1. C14H4S12 (P2_1, #4), -0.8% uniaxial strain parallel to [100]: r²SCAN+D3(BJ) (remark: doubtful: the cell isn't fully relaxed) computed energy band gap 1.34 eV
2. CuAuSn (I4/mmm), +1% biaxial strain in the (001) plane: LDA computed energy band gap 0.00 eV
3. ScFe5 (P6/mmm): PBEsol+DMFT computed energy band gap 0.00 eV
4. KAgCl3 (R-3c, #167), biaxial ε∥ = +1.6%, (0001) plane: LDA computed energy band gap 0.00 eV